Computed values

Formula; Space group; Case; Theory; Remark; Result
β-Si3N4; -; complex formed by an Al dopant on a Si site and a C dopant on a N site (Al(Si)–C(N)), charge +1, spin 1/2, on the N site with 3 Si at a mean 1.73 Å, about C1 symmetry, nucleus: Si with 4 N at 1.67 to 1.96 Å, 2.86 Å from the atom with the most spin; HSE06; the isotropic part lacks core polarization; "eigenvalue of A(²⁹Si) closest to zero -24.9 MHz; ²⁹Si hyperfine parameter A2 (principal values ordered by magnitude) -25.7 MHz; ²⁹Si HF tensor principal value Aii (largest in magnitude) -36.4 MHz"
perovskite-type SrTiO3 with 2 In on the Ti sublattice and 1 vacancy on the O sublattice per 8 formula units; -; lowest arrangement found, stress-free, space group P1, pseudocubic axes a ≤ b ≤ c; LDA; "not checked against measurements; omits the quantum motion that keeps real SrTiO3 non-polar; includes local shifts around the defects"; "site-averaged Ti polar displacement δa 0.021 Å; mean Ti polar displacement along the b axis 0.038 Å; mean Ti polar displacement along the c axis 0.065 Å"
gas-phase reaction ZnH(OEt) → Zn + EtOH; -; -; ωB97M-V//PBE0-D3(BJ); not checked against measurements; "one-step enthalpic barrier at 298 K 269.7 kJ/mol; one-step activation free energy at 298 K and 1 bar 267 kJ/mol; one-step activation free energy at 500 K and 1 bar 266 kJ/mol; one-step activation free energy at 700 K and 1 bar 265 kJ/mol"
CH3N(CH2)NH2(a) → CH3N(CH)NH2(a) + H(a) on the W(110) facet; -; -; optB88-vdW//rev-vdW-DF2; not checked against measurements; reaction energy relative to isolated adsorbed species, without coadsorbate interactions -0.66 eV
wurtzite AlN with Li on 4.17% of the cation sites and Ti on 8.33% of the cation sites; -; stress-free, one quasi-random Al42Ti4Li2N48 cell, single domain; PBEsol; not checked against measurements; "piezoelectric coefficient e33 1.74 C m⁻²; piezoelectric coefficient e31 -0.61 C m⁻²; piezoelectric coefficient e15 -0.29 C m⁻²; effective e31 of a clamped film -1.27 C m⁻²"
bare WC(0001), ending in W; -; reaction H2 → H* + H*, 0.88 nm² cell, gas at 10 Pa; transition-state theory on rev-vdW-DF2//r2SCAN+rVV10; r2SCAN+rVV10 missed its lab check on barriers; "Arrhenius Ea of the reaction from the adsorbed state at 250 °C 0.12 eV; log10 of the surface reaction rate constant relative to the adsorbed state, k in s⁻¹, T = 250 °C 11.5; log10 of the reverse rate constant in s⁻¹ at 250 °C -2.1; log10 of the reaction probability at 250 °C -0.1"
Ti adatom on freestanding monolayer 2H-MoS2 under 4% biaxial tensile strain; -; -; HSE06; "the spin is unsure; such sites, shapes and spins missed their lab check"; net spin polarization N_↑ − N_↓ in the +1 charge state 3 Bohr magnetons
gaseous Zn(NEtMe); -; name: (ethylmethylamido)zinc; ωB97M-V//ωB97X-D3(BJ); -; energy of the relaxed anion relative to the anion at the neutral geometry -0.18 eV
SiMe3F adsorbed on bare Si(100), with buckled dimers (p(2×2)); -; coverage 0.85 per nm², reacted: split into SiC3H9 (on Si) and F (on Si), 1 Si-F bond opened; HSE06-D3//r2SCAN+rVV10; "the same calculation in r2SCAN+rVV10 missed its lab check; other products may be lower"; energy of reactive adsorption from the gas phase, negative for exothermic adsorption -2.22 eV
amorphous InGaZnO4; -; "O atom (bonded to 3 In; 3.41 Å from the defect) at an O vacancy holding two H (charge 0; as two H on metals; the missing O was bonded to 2 Ga and 1 Zn; nearest metals Ga at 1.9 Å, Zn at 2.1 Å, Ga at 2.5 Å, Ga at 3.1 Å and Zn at 3.4 Å)"; r2SCAN; "such values missed their lab check; a learned potential made the glass"; "¹⁷O quadrupole coupling constant (C_Q) 4.75 MHz; EFG asymmetry parameter η 0.41"
(001)-oriented polar orthorhombic Hf0.5Zr0.5O2 (space group Pca2_1) between short-circuited zirconium-terminated ZrB2(0001) electrodes; -; 8 cation planes thick, ordered alloy, AlB2-type ZrB2 strained to fit the film, abrupt single-domain model, polarization counted from cubic fluorite, planes counted from the interface that the polarization points away from; r2SCAN+rVV10; "not checked against measurements; the film became distorted at an interface"; "layer-resolved density of states at EF for cation layer 7 0.069 per eV per cation; layer-resolved density of states at EF for cation layer 8 0.26 per eV per cation"
Cu; Fm-3m, no. 225; step edge parallel to [011] between (100) terraces, unreconstructed, one layer high, from the vicinal (11 -1 1) surface with terraces 13.9 Å wide, for the Cu atom with 10 neighbours within 3.03 Å; PBEsol; -; "z − z_bulk (z along the outward normal of the vicinal surface) 0.06 Å; mean signed deviation of bond lengths from their bulk values 0.0 %; εd − EF (occupied states only) -2.66 eV"